Simulation summary

Crystal; Space group; System; experiment; Method; Remark; Result
beta-GaSe; P63/mmc; -; a = 3.755, c = 15.94 Å (hexagonal); rVV10; -; "lattice parameter along the a axis 3.842 angstrom; c 16.20 angstrom"
β-HgS; -; Pb on the Hg site (Pb_Hg), substitution level 1/16; -; DFT (r2SCAN); -; "lattice parameter along the a axis 5.965 angstrom; average distance from the dopant site to its 4 nearest neighbors 2.810 angstrom; relative variation of the volume per atom 1.879 %"
MoAl5; C2/c; Sn substituting for Mo, 1 in 6; -; DFT (r2SCAN); -; "lattice parameter along the a axis 8.534 angstrom; unit-cell parameter b 4.923 angstrom; c 9.345 angstrom; average distance from the dopant site to its 12 nearest neighbors 2.890 angstrom; relative variation of the volume per atom 2.818 %"
CrMn2Ni; Fm-3m; V substituting for Cr, 1 in 8; -; DFT (PBEsol); doubtful; "lattice parameter along the a axis 5.653 angstrom; average distance from the dopant site to its 8 nearest neighbors 2.458 angstrom; relative variation of the volume per atom 0.486 %"
TiAg3Zn12; P4/mmm; Al substituting for Zn (site 2 of 5), 4.17% Al; -; DFT (r2SCAN); -; "lattice parameter along the a axis 3.993 angstrom; c 14.91 angstrom; average distance from the dopant site to its 12 nearest neighbors 2.782 angstrom; relative variation of the volume per atom 0.475 %"
trigonal Bi2Hg; P-3m1, #164; -; -; DFT (r2SCAN); -; "lattice parameter along the a axis 4.509 angstrom; c 5.780 angstrom; ρ 10.09 g/cm^3; mean distance to the closest neighbouring atom 3.168 angstrom; shortest interatomic distance d_min 3.094 angstrom"
Zn2Sn2NAs3; C2; Ge substituting for As (site 1 of 2), 1 in 12; -; DFT (r2SCAN); -; "lattice parameter along the a axis 12.25 angstrom; unit-cell parameter b 5.654 angstrom; c 5.583 angstrom; average distance from the dopant site to its 4 nearest neighbors 2.594 angstrom; relative variation of the volume per atom 0.134 %"
cubic ordered Ta0.5Nb0.5W; F-43m, #216; Ti on the Nb site (Ti_Nb), substitution level 1/8; -; DFT (r2SCAN); -; "lattice parameter along the a axis 6.440 angstrom; average distance from the dopant site to its 8 nearest neighbors 2.793 angstrom; relative variation of the volume per atom -0.248 %"
PdAl2; Fm-3m; Mn substituting for Al, 1 in 32; -; DFT (r2SCAN); -; "lattice parameter along the a axis 5.907 angstrom; average distance from the dopant site to its 4 nearest neighbors 2.598 angstrom; relative variation of the volume per atom 0.248 %"
monoclinic Pt3SrP; C2/m, #12; Ba on the Sr site (Ba_Sr), substitution level 1/6; -; DFT (r2SCAN); -; "lattice parameter along the a axis 8.358 angstrom; unit-cell parameter b 8.348 angstrom; c 5.370 angstrom"
cubic Ag4TeO4S; P213, #198; C on the S site (C_S), substitution level 1/4; -; DFT (r2SCAN); -; "lattice parameter along the a axis 8.625 angstrom; average distance from the dopant site to its 4 nearest neighbors 1.392 angstrom; relative variation of the volume per atom -3.971 %"
tetragonal NbTi2Sb; P4/mmm, #123; -; -; DFT (r2SCAN); -; "lattice parameter along the a axis 3.482 angstrom; c 5.973 angstrom; ρ 7.117 g/cm^3; mean distance to the closest neighbouring atom 2.870 angstrom; shortest interatomic distance d_min 2.860 angstrom"
tetragonal ZnAuY2; P4/mmm, #123; Cd on the Au site (Cd_Au), substitution level 1/8; -; DFT (r2SCAN); -; "lattice parameter along the a axis 3.599 angstrom; c 7.084 angstrom; average distance from the dopant site to its 8 nearest neighbors 3.170 angstrom; relative variation of the volume per atom 0.766 %"
ZrTi4Co; P4/mmm; -; -; DFT (PBEsol); -; "lattice parameter along the a axis 2.950 angstrom; c 11.13 angstrom"
orthorhombic AlGa5N6; Pmm2, #25; -; -; hybrid DFT (HSE06); -; "lattice parameter along the a axis 3.167 angstrom; unit-cell parameter b 9.497 angstrom; c 4.475 angstrom"
CaMgCu; P31m; -; -; DFT (r2SCAN); -; "lattice parameter along the a axis 7.465 angstrom; c 4.229 angstrom"
orthorhombic ordered Hg0.25Zn0.75S; Pmn21, #31; Cu on the Zn site (Cu_Zn) (site 1 of 2), substitution level 1/12; -; DFT (r2SCAN); -; "lattice parameter along the a axis 7.713 angstrom; unit-cell parameter b 6.753 angstrom; c 6.411 angstrom; average distance from the dopant site to its 4 nearest neighbors 2.291 angstrom; relative variation of the volume per atom -0.609 %"
Cu3Au-type Ni3Pt; -; -; a = 3.67 Å (cP4); DFT (PBEsol); -; "lattice parameter along the a axis 3.599 angstrom; ρ 13.22 g/cm^3; mean distance to the closest neighbouring atom 2.545 angstrom; shortest interatomic distance d_min 2.545 angstrom"
tetragonal Ga2V3; P4/mbm, #127; -; -; DFT (r2SCAN); -; "lattice parameter along the a axis 6.545 angstrom; c 3.262 angstrom; ρ 6.947 g/cm^3; mean distance to the closest neighbouring atom 2.456 angstrom; shortest interatomic distance d_min 2.412 angstrom"
rhombohedral Al5B2N7; R3m, #160; -; -; DFT (r2SCAN); -; "lattice parameter along the a axis 2.961 angstrom; c 50.66 angstrom"
cubic CuCoIrSi; F-43m, #216; Au on the Cu site (Au_Cu), substitution level 1/8; -; DFT (r2SCAN); -; "lattice parameter along the a axis 5.763 angstrom; average distance from the dopant site to its 8 nearest neighbors 2.581 angstrom; relative variation of the volume per atom 2.123 %"
MgAl2O4; Cmcm; Ru substituting for Al, 1 in 12; -; hybrid DFT (HSE06); -; "lattice parameter along the a axis 2.793 angstrom; unit-cell parameter b 9.206 angstrom; c 9.400 angstrom; average distance from the dopant site to its 6 nearest neighbors 2.027 angstrom; relative variation of the volume per atom 1.706 %"
monoclinic Pd2Ti; C2/m, #12; -; -; DFT (r2SCAN); -; "lattice parameter along the a axis 4.601 angstrom; unit-cell parameter b 8.642 angstrom; c 3.074 angstrom; ρ 9.510 g/cm^3; mean distance to the closest neighbouring atom 2.674 angstrom; average distance between Ti and its 12 nearest neighbours 2.789 angstrom"
orthorhombic TiCr2O4; Fddd, #70; -; -; hybrid DFT (HSE06); -; "lattice parameter along the a axis 8.021 angstrom; unit-cell parameter b 8.051 angstrom; c 11.16 angstrom"
V4N2PAs; P-6m2; C substituting for N, 1 in 8; -; DFT (r2SCAN); -; "lattice parameter along the a axis 3.065 angstrom; c 11.10 angstrom; average distance from the dopant site to its 6 nearest neighbors 2.048 angstrom; relative variation of the volume per atom 0.129 %"
Ni3Au3Te8; R-3m; Fe substituting for Au (4-fold site), 1 in 6; -; DFT (r2SCAN); doubtful; "lattice parameter along the a axis 7.812 angstrom; c 19.80 angstrom; average distance from the dopant site to its 4 nearest neighbors 2.554 angstrom; relative variation of the volume per atom -0.659 %"
monoclinic ordered In0.8Al0.2P0.2As0.8; Cm, #8; -; -; DFT (r2SCAN); -; "lattice parameter along the a axis 14.02 angstrom; unit-cell parameter b 4.218 angstrom; c 10.36 angstrom"
cubic CoBaNaH6; F-43m, #216; Ca on the Ba site (Ca_Ba), substitution level 1/4; -; DFT (r2SCAN); -; "lattice parameter along the a axis 7.419 angstrom; average distance from the dopant site to its 12 nearest neighbors 2.499 angstrom; relative variation of the volume per atom -6.021 %"
hexagonal Hg3AsS4Br; P63mc, #186; Bi on the Hg site (Bi_Hg), substitution level 1/12; -; DFT (PBEsol); -; "lattice parameter along the a axis 7.499 angstrom; c 9.235 angstrom; average distance from the dopant site to its 3 nearest neighbors 2.739 angstrom; relative variation of the volume per atom 1.609 %"
trigonal Ti3Si5C8; P3m1, #156; P on the Si site (P_Si) (site 1 of 5), x_P = 5%; -; DFT (r2SCAN); -; "lattice parameter along the a axis 3.162 angstrom; c 20.95 angstrom; average distance from the dopant site to its 4 nearest neighbors 1.863 angstrom; relative variation of the volume per atom -0.217 %"
orthorhombic Ti2LaKO6; Imm2, #44; -; -; DFT (r2SCAN); -; "lattice parameter along the a axis 5.523 angstrom; unit-cell parameter b 7.786 angstrom; c 5.536 angstrom"
monoclinic AgRuO4; C2/c, #15; Mn on the Ru site (Mn_Ru), substitution level 1/4; -; DFT (r2SCAN); -; "lattice parameter along the a axis 7.196 angstrom; unit-cell parameter b 11.78 angstrom; c 5.087 angstrom; average distance from the dopant site to its 4 nearest neighbors 1.622 angstrom; relative variation of the volume per atom -1.229 %"